* AlN [P63mc], ordered alloy with B on 1 of 8 Al sites, wurtzite structure, neutral Al7BN8 cell of symmetry P3m1, in tension along [0001], other stresses relaxed: r²SCAN B-N bond length (most elongated bond of this type) under a tensile strain of 0% 1.597 Å, B-N bond length (most elongated bond of this type) under a tensile strain of 1% 1.612 Å, B-N bond length (most elongated bond of this type) under a tensile strain of 2.5% 1.638 Å, B-N bond length (most elongated bond of this type) under a tensile strain of 5% 1.694 Å, B-N bond length (most elongated bond of this type) under a tensile strain of 6.2% 1.748 Å, B-N bond length (most elongated bond of this type) under a tensile strain of 7.5% 1.809 Å